First-principles data

gas-phase ion-pair formation e⁻ + Ta(NtBu)(OH) → Ta(NtBu)⁺ + OH⁻ + e⁻ | r2SCAN-D4//ωB97X-D3(BJ) (remark: not checked against measurements; a ground state's spin is unsure) | thermochemical threshold energy at 0 K 10.29 eV